According to LDA, Na2AsH (I4mm) has an energy of formation of -0.36 eV/atom.